DD-RSH-CAM gives interstitial fluorine in tetragonal germanium(IV) oxide (remark: the guest may have taken a host atom's site; this charge state isn't settled) a nearest-neighbor F-Ge distance (charge state +3) of 1.99 Å and a nearest-neighbor F-Ge distance (charge state +2) of 2.00 Å.